Computed values

hcp caesium / DFT (PBEsol) (remark: doubtful) / ΔE vs. BCC -8.09 meV/atom
VPtNi2Si4 (space group Pm) / revTPSS (remark: doubtful: it includes the strain energy of another functional's geometry) / enthalpy of formation -0.4 eV atom⁻¹
Sn3Sb2Te6 (space group C2/m), +1.5% biaxial strain in the (010) plane, other dimensions held / DFT (PBE) / DOS near E<sub>F</sub> (about ±0.4 eV) 0.351 states/eV per atom
GaBP2 (space group R3m) / WC / theoretical band gap 0.4 eV